1. C4H12N2O9SU (C2/m): r2SCAN+rVV10 number of electrons in occupied 3p states per S atom 1.2, normalized first moment of the occupied S 3p projected density of states about the VBM -6.00 eV
2. orthorhombic Ta5Co intermetallic (Cmmm): r2SCAN number of electrons in occupied 5d states per Ta atom 4.1, occupied Ta 5d band centre relative to EF -2.00 eV, number of electrons in occupied 3d states per Co atom 7.7, occupied Co 3d band centre relative to EF -2.49 eV
3. cubic ScPdCuGa intermetallic (F-43m): r2SCAN number of electrons in occupied 4s states per Ga atom 1.2, occupied Ga 4s band centre relative to EF -6.93 eV, number of electrons in occupied 4p states per Ga atom 2.7, occupied Ga 4p band centre relative to EF -3.01 eV
4. monoclinic barium lanthanum tantalum oxide Ba2LaTaO6 (P21/c): r2SCAN number of electrons in occupied 5d states per Ta atom 2.4, normalized first moment of the occupied Ta 5d projected density of states about the VBM -2.96 eV, number of electrons in occupied 2p states per O atom 5.0, normalized first moment of the occupied O 2p projected density of states about the VBM -1.50 eV
5. orthorhombic O10PbSiTeZn4 (Pnma): r2SCAN number of electrons in occupied 6s states per Pb atom 1.9, normalized first moment of the occupied Pb 6s projected density of states about the VBM -4.96 eV, number of electrons in occupied 6p states per Pb atom 0.9, normalized first moment of the occupied Pb 6p projected density of states about the VBM -3.09 eV, number of electrons in occupied 3d states per Zn atom 9.9, normalized first moment of the occupied Zn 3d projected density of states about the VBM -4.33 eV
6. tetragonal ordered LiHf0.5Ti0.5PdIn (P-4m2): r2SCAN number of electrons in occupied 5d states per Hf atom 3.1, normalized first moment of the occupied Hf 5d projected density of states about the VBM -1.95 eV, number of electrons in occupied 3d states per Ti atom 2.8, normalized first moment of the occupied Ti 3d projected density of states about the VBM -1.25 eV, number of electrons in occupied 4d states per Pd atom 9.2, normalized first moment of the occupied Pd 4d projected density of states about the VBM -3.63 eV
7. monoclinic CaHfO8P2 (C2/m): r2SCAN number of electrons in occupied 5d states per Hf atom 1.7, normalized first moment of the occupied Hf 5d projected density of states about the VBM -4.29 eV, number of electrons in occupied 3p states per P atom 1.0, normalized first moment of the occupied P 3p projected density of states about the VBM -5.07 eV, number of electrons in occupied 2p states per O atom 5.0, normalized first moment of the occupied O 2p projected density of states about the VBM -2.83 eV
8. monoclinic Au7In2SnBi2 intermetallic (C2/m): r2SCAN number of electrons in occupied 6p states per Bi atom 3.2, occupied Bi 6p band centre relative to EF -3.08 eV
9. monoclinic thallium calcium tantalum oxide Tl2CaTa2O7 (C2/m): r2SCAN+rVV10 number of electrons in occupied 2p states per O atom 5.0, normalized first moment of the occupied O 2p projected density of states about the VBM -2.92 eV
10. orthorhombic Na3BaSr2Bi3 intermetallic (Amm2): r2SCAN+rVV10 number of electrons in occupied 5p states per Ba atom 6.0, normalized first moment of the occupied Ba 5p projected density of states about the VBM -13.65 eV, number of electrons in occupied 6s states per Bi atom 1.8, normalized first moment of the occupied Bi 6s projected density of states about the VBM -9.70 eV, number of electrons in occupied 6p states per Bi atom 4.9, normalized first moment of the occupied Bi 6p projected density of states about the VBM -1.13 eV
11. monoclinic CNa2S3 (C2/c): r2SCAN number of electrons in occupied 2p states per C atom 3.1, number of electrons in occupied 3p states per S atom 4.6, normalized first moment of the occupied S 3p projected density of states about the VBM -2.46 eV
12. orthorhombic C4OZr5 (Immm): r2SCAN number of electrons in occupied 4d states per Zr atom 2.7, occupied Zr 4d band centre relative to EF -3.95 eV, number of electrons in occupied 2p states per C atom 3.3, occupied C 2p band centre relative to EF -3.31 eV, number of electrons in occupied 2p states per O atom 4.9, occupied O 2p band centre relative to EF -6.64 eV
13. monoclinic MnO2Se2Y2 (C2/m): r2SCAN number of electrons in occupied 4d states per Y atom 1.3, normalized first moment of the occupied Y 4d projected density of states about the VBM -4.07 eV, number of electrons in occupied 3d states per Mn atom 5.2, normalized first moment of the occupied Mn 3d projected density of states about the VBM -2.88 eV, number of electrons in occupied 2p states per O atom 5.0, normalized first moment of the occupied O 2p projected density of states about the VBM -4.60 eV
14. monoclinic La7Rh4Pt intermetallic (Cm): r2SCAN number of electrons in occupied 5d states per La atom 2.0, occupied La 5d band centre relative to EF -2.11 eV, number of electrons in occupied 4f states per La atom 0.2, occupied La 4f band centre relative to EF -2.13 eV, number of electrons in occupied 4d states per Rh atom 8.4, occupied Rh 4d band centre relative to EF -2.47 eV
15. Ba3SrRh2O9 (P-3m1): r2SCAN number of electrons in occupied 5p states per Ba atom 5.9, occupied Ba 5p band centre relative to EF -11.59 eV, number of electrons in occupied 4d states per Rh atom 6.7, occupied Rh 4d band centre relative to EF -4.45 eV, number of electrons in occupied 2p states per O atom 5.0, occupied O 2p band centre relative to EF -2.79 eV
16. tetragonal CuAg3Au4 intermetallic (I4/mmm): r2SCAN number of electrons in occupied 3d states per Cu atom 9.8, occupied Cu 3d band centre relative to EF -2.34 eV, number of electrons in occupied 4d states per Ag atom 9.9, occupied Ag 4d band centre relative to EF -4.71 eV, number of electrons in occupied 5d states per Au atom 9.8, occupied Au 5d band centre relative to EF -4.48 eV
17. trigonal HfInO6Sb (P-31c): r2SCAN number of electrons in occupied 5s states per Sb atom 0.7, normalized first moment of the occupied Sb 5s projected density of states about the VBM -7.59 eV, number of electrons in occupied 5p states per Sb atom 1.0, normalized first moment of the occupied Sb 5p projected density of states about the VBM -4.32 eV, number of electrons in occupied 2p states per O atom 5.0, normalized first moment of the occupied O 2p projected density of states about the VBM -2.09 eV
18. tetragonal nickel iridium zinc boride Ni2IrZnB (P4/mmm): r2SCAN number of electrons in occupied 3d states per Ni atom 8.9, occupied Ni 3d band centre relative to EF -1.86 eV, number of electrons in occupied 5d states per Ir atom 8.2, occupied Ir 5d band centre relative to EF -3.25 eV, number of electrons in occupied 3d states per Zn atom 10, occupied Zn 3d band centre relative to EF -6.96 eV
19. cubic silver arsenide Ag3As (Pm-3m): r2SCAN number of electrons in occupied 4d states per Ag atom 9.8, occupied Ag 4d band centre relative to EF -4.70 eV, number of electrons in occupied 4s states per As atom 1.9, occupied As 4s band centre relative to EF -10.83 eV, number of electrons in occupied 4p states per As atom 3.9, occupied As 4p band centre relative to EF -3.34 eV
20. LaNi5Ga2 (Immm): r2SCAN number of electrons in occupied 5d states per La atom 2.4, occupied La 5d band centre relative to EF -2.61 eV, number of electrons in occupied 4f states per La atom 0.2, occupied La 4f band centre relative to EF -1.76 eV, number of electrons in occupied 3d states per Ni atom 8.9, occupied Ni 3d band centre relative to EF -1.81 eV
21. orthorhombic ScPdPt intermetallic (Cmcm): r2SCAN number of electrons in occupied 3d states per Sc atom 1.7, occupied Sc 3d band centre relative to EF -2.84 eV, number of electrons in occupied 4d states per Pd atom 9.3, occupied Pd 4d band centre relative to EF -2.94 eV, number of electrons in occupied 5d states per Pt atom 9.1, occupied Pt 5d band centre relative to EF -3.42 eV
22. tetragonal Sc3Mg2Cu intermetallic (P4/mmm): r2SCAN number of electrons in occupied 3d states per Sc atom 2.0, occupied Sc 3d band centre relative to EF -1.32 eV, number of electrons in occupied 3d states per Cu atom 9.7, occupied Cu 3d band centre relative to EF -3.49 eV
23. NiAs-type CrSb (P63/mmc): r2SCAN number of electrons in occupied 3d states per Cr atom 5.0, occupied Cr 3d band centre relative to EF -2.69 eV, number of electrons in occupied 5s states per Sb atom 1.6, occupied Sb 5s band centre relative to EF -10.10 eV, number of electrons in occupied 5p states per Sb atom 3.7, occupied Sb 5p band centre relative to EF -3.47 eV
24. tetragonal vanadium silicide V5Si4 (P41212): r2SCAN number of electrons in occupied 3d states per V atom 4.1, occupied V 3d band centre relative to EF -2.21 eV, number of electrons in occupied 3p states per Si atom 3.0, occupied Si 3p band centre relative to EF -4.12 eV